Calculated properties

compound; case; theory; remark; result
m-ZrO₂(-111) hydroxylated with 4.5 bridging OH nm⁻²; reaction O-H* + Ru(EtCp)(NC4H4) → O-Ru(NC4H4)* + EtCpH (Ru(EtCp)(NC4H4) = (ethylcyclopentadienyl)(pyrrolyl)ruthenium), 10 Pa gas pressure, 1.33 nm² cell; transition-state theory on rev-vdW-DF2//r2SCAN+rVV10; "this method missed its lab check on sticking probabilities; a higher saddle may lie on the way; an upper limit"; "base-10 logarithm of the per-site net rate in s⁻¹ at 150 °C, assuming no competing reactions -10.0; base-10 logarithm of the per-site net rate in s⁻¹ at 250 °C, assuming no competing reactions -6.5; base-10 logarithm of the per-site net rate in s⁻¹ at 350 °C, assuming no competing reactions -5.3; base-10 logarithm of the per-site net rate in s⁻¹ at 450 °C, assuming no competing reactions -4.6"
bare W(110); "reaction HfCp(NMe2)3 → Hf(C5H5)(NMe2)2* + NMe2* (HfCp(NMe2)3 = (cyclopentadienyl)tris(dimethylamido)hafnium) at a full inhibitor layer of butyltrihydroxysilane (bound by Si(nBu)(OH)3 → SiC4H11O3* + ½ H2; 5.4 per nm²), less one molecule per cell,, 1.48 nm² cell"; optB88-vdW//r2SCAN+rVV10; "not checked against measurements; from a constrained structure, not a true saddle; the reference layer relaxed to a lower form"; "transition-state energy referenced to the reactants at infinite separation 8.22 eV; activation energy from the adsorbed state 9.20 eV; increase in TS energy caused by the inhibitor, relative to the uninhibited surface, each at its best site 10.46 eV"
TiN(111), with a full layer of O in the places of the next N, and H on one O in three, carrying the product of O-H* + CoCp(CO)2 → O-Co(CO)2* + CpH; reaction Co(CO)2* + H2 → Co(CO)(H2)* + CO, 0.93 nm² cell; rev-vdW-DF2//r2SCAN+rVV10; "not checked against measurements; includes a rearrangement of the surface; the precursor's own reaction is doubtful"; activation energy from the adsorbed state 1.07 eV
wz-CoO(0001) with 5.7 bridging OH nm⁻², as a model of the native oxide on cobalt; "HfCl4 adsorbed on a full inhibitor layer of 3-hexyne (bound by hexyne + H* → C6H11*; 2.8 per nm²), less one molecule per cell,, in-plane cell area 1.40 nm²"; rev-vdW-DF2//r2SCAN+rVV10; "not checked against measurements; includes a rearrangement of the surface; this method nearly closes the oxide's gap"; adsorption energy for molecular (undissociated) adsorption, negative if favourable -2.59 eV